Calculations on CdHgZn2Se3Te (P1, #1) with Stillinger-Weber (force field) yield a compression modulus of 60 GPa.
Calculations on monoclinic CaGe2O5 (-3% [010] uniaxial strain, lateral dimensions fixed) with rigid-ion Morse (force field) yield an E_strain of 10.38 meV per atom and a stress along the uniaxial loading direction (positive for tension) of -9.566 GPa.
Calculations on InGa2SbAs2 (Cm) with HISS yield a theoretical bandgap of 0.90 eV.
With HISS, we obtain for AlB5Sb5As (Pm, #6) a mean atomic volume of 18.6 Å3/atom.
With PET-OMat-S (machine-learned potential), we obtain for Rh2In3 (P-3m1, #164) (pressure: 4 GPa) a wavenumber of the lowest-lying optical phonon at the Brillouin zone centre (negative if imaginary) of 106.0 cm⁻¹.
With LDA, we obtain for In3Ga2AlN6 (P3m1, #156) a formation energy from the elements of -0.58 eV atom⁻¹.
With HSE06, we obtain for Hf2TiAg (P4/mmm, #123) a formation energy from the elements of -0.01 eV atom⁻¹.
Calculations on Ge4I3Br5 (Cm, #8) with GLLB-SC yield an average electron effective mass of 0.40 m₀.
Calculations on LiSrSb (P4/nmm, #129) with r²SCAN (remark: doubtful) yield an average electron effective mass of 0.21 m₀.
Calculations on Mg3CdZn2Se6 (P1, #1) with r²SCAN yield a direction-averaged optical dielectric constant of 5.197 and a static refractive index n(0) averaged over directions of 2.280.
With HSE06, we obtain for Nb5Ga (P2/m, #10) a mean atomic volume of 17.3 Å3/atom.
With TPSSh, we obtain for ScInN2 (P4/nmm, #129) a theoretical bandgap of 1.21 eV.